{"formula": "pristine TiN (100) facet", "case": "surface Ti atom (bonded to 5 N, and to In of the adsorbate; 0.1 Å below the adsorbate-free surface's top heavy atom) beside the adsorbed product of the step InMe3 → InMe2* + Me*, coverage 0.86 × 10¹⁴ cm⁻²", "xc": "r²SCAN ΔSCF on r²SCAN+rVV10 geometries", "remark": "its lab check passed, but had no case like this; its calibration, in a metal, may not carry over; the product may have lower forms", "Ti 2p3/2 BE (vs. E_F, one-point calibration to experiment) [eV]": 454.77}